H at an interstitial site in amorphous In-Ga-Zn oxide (In:Ga:Zn = 4:1:1 at. ratio), mean over 8 sites with 1 In + 1 Zn around the site; HSE06 (remark: a learned potential made the glass; probably too shallow; leaves out levels buried in the valence band); filled H KS level vs. CBM, -1 charge state: -1.73 eV
β-Ga2O3, F–Mg complex (F_O–Mg_Ga), in its lowest form at each charge; DD-r2SCAN (remark: not checked against measurements); Ω_rel at q = 0: 3.3 Å³; slope of the defect formation energy versus biaxial strain in the (001) plane (tensile positive) for charge state 0: -63 meV/%; ∂E_form/∂ε for [100] uniaxial loading with free lateral relaxation, tensile strain positive, charge 0: -12 meV/%
Mo + In system (two neutral atoms in free space), lowest electronic state found, relative to the separate atoms; scalar-relativistic ωB97M-V (remark: not checked against measurements); potential energy of interaction with the atoms 0.8 Å apart: 586.2 eV; potential energy of interaction with the atoms 0.9 Å apart: 357.7 eV; potential energy of interaction with the atoms 1 Å apart: 227.8 eV; potential energy of interaction with the atoms 1.1 Å apart: 149.8 eV; potential energy of interaction with the atoms 1.2 Å apart: 100.4 eV; potential energy of interaction with the atoms 1.3 Å apart: 67.99 eV
O vacancy in the vicinity of the a-InGa3Zn2O8/a-Al2O3 interface, 1.9 Å into the amorphous Al2O3 from interface 2, at a site bonded to 2 Al; r²SCAN (remark: one site in one model; shallow levels aren't counted; a lower structure may be missing); charge state stable throughout the band gap of amorphous InGa3Zn2O8: 2 e
gas-phase dissociation SiF3(NHtBu)⁻ → SiF2(NHtBu) + F⁻; ωB97M-V//ωB97X-D3(BJ) (remark: not checked against measurements; the ion is at best metastable; a dipole-bound anion wouldn't show in this basis); dissociation energy (T = 0 K): 2.87 eV
hydrogen-modified NiSi(010) (initially bare, 21.3 adsorbed H/nm², Pnma indexing with b as the smallest lattice constant), reaction 1/2 H2(g) → H(surface), 1.13 nm² cell; r2SCAN+rVV10 (remark: not checked against measurements; a rebuilt layer, which a real surface needn't reach; the starting surface has a lower form); mean differential reaction energy over the range from zero to this coverage: -0.24 eV; mean energy of reaction for raising the coverage from 14.2 per nm² to this value: 0.01 eV
SiGe:In (F-43m, [In] = 1.5×10²¹ cm⁻³, 6.25% of the Si sublattice), ordered alloy, periodic array of neutral dopants, at the undoped r2SCAN lattice, no spin-orbit coupling; HSE06 on r2SCAN geometries (remark: not checked against measurements); undoped-host L-valley offset EL − Ec: 0.426 eV
GeAsSe in Pnna, N interstitial; HSE06 (remark: a lower state may be missing; a charge may not be stable; a further charge may be stable; this method missed its lab check); most positive stable charge: 1 e